F-transfer step from adsorbed CF$_2$C(O)CHC(CF$_2$)O to the Cu(111) surface, CF$_2$C(O)CHC(CF$_2$)O* → CF$_2$C(O)CHC(CF)O* + F* by harmonic transition-state theory on optB88-vdW//rev-vdW-DF2 (remark: the same calculation in rev-vdW-DF2 missed its lab check on barriers) => log10 of the forward rate constant in s⁻¹ (200 °C) 3.9, log10 of the forward rate constant in s⁻¹ (300 °C) 5.6, log10 of the forward rate constant in s⁻¹ (400 °C) 6.8, log10 of the backward rate constant in s⁻¹ (300 °C, per site at unit coverages) 7.4
alpha-GeTe, Mg-for-Ge substitution (MgGe), dopant-favourable growth limit, (Δμ_Mg, Δμ_Ge) = (-1.98, 0) eV with respect to the elements by r²SCAN+rVV10 with HSE06 band edges (remark: not checked against measurements) => formation energy with Fermi level at valence band top (charge 0) 0.36 eV, formation energy with Fermi level in mid gap 0.36 eV
the gas-phase dissociation ScCl3(NHMe2)⁻ → ScCl2(NHMe2)⁻ + Cl by ωB97M-V//ωB97X-D3(BJ) (remark: not checked against measurements; a ground state's spin is unsure; spin-contaminated) => dissociation energy at 0 K 5.71 eV
B20 CoSi, Au-for-Co substitution (AuCo) by PBEsol (remark: not checked against measurements) => relaxation volume 9.3 Å³, slope of the formation energy with tensile biaxial strain in the (001) plane -171 meV/%, slope of the formation energy with tensile strain under uniaxial stress along [100] -61 meV/%
Si, complex formed by Au at a substitutional site and Sb at a substitutional site (AuSi–SbSi), net magnetization 1 μB (q = +1), 2 μB (q = 0) by HSE06 (remark: the spin is unsure; from an extrapolated curve; such barriers missed their lab check, and real ones can be far lower) => classical capture barrier from the configuration-coordinate curves (hole capture at charge 0) 0.09 eV
Ca-doped tetragonal (P42/nmc) ZrO$_2$ with Ca on 3.12% of cation sites and compensating vacancies on 1.56% of O sites, epitaxially strained to the (111) plane of the polar phase at +3% biaxial strain, in its own lowest-energy orientation, single Zr$_{31}$CaO$_{63}$ SQS by LDA (remark: the same calculation in r2SCAN+rVV10 missed its lab check; the tetragonal cell is distorted, and is tetragonal only on average; linear only in small fields) => mean static permittivity (at fixed strain) 34.3, static permittivity normal to the film (at fixed strain, with its fourfold axis at about 55° to the film's normal) 25.9, lowest principal static permittivity (at fixed strain) 21.6, middle principal static permittivity (at fixed strain) 34.8, highest principal static permittivity (at fixed strain) 46.5
monoclinic Ga$_2$O$_3$, Na interstitial (Na$_{i}$) by HSE06 (remark: a lower state may be missing; this method missed its lab check) => highest stable charge 1 e, lowest stable charge 0.00 e
amorphous SiO$_2$ with 4.1 OH per 100 Å² of surface, reaction O-H* + WF6 → O-WF5* + HF at a full inhibitor layer of acetic acid (bound by AcOH + OH* → C2H3O2* + H2O; 3.4 per nm²), supercell area of 1.45 nm² by HSE06-D3(BJ)//r²SCAN+rVV10 (remark: not checked against measurements; one patch of a glass that a learned potential made; the slab has a lower form) => transition-state energy (relative to the separated reactants) 1.69 eV, activation barrier (from the adsorbed state) 2.14 eV, shift of the transition-state energy by the inhibitor (inhibited less uninhibited surface, each at its best site) 1.60 eV, reaction energy (from the separated reactants to the adsorbed products) 0.73 eV, reaction energy (from the separated reactants to the separated products) 0.88 eV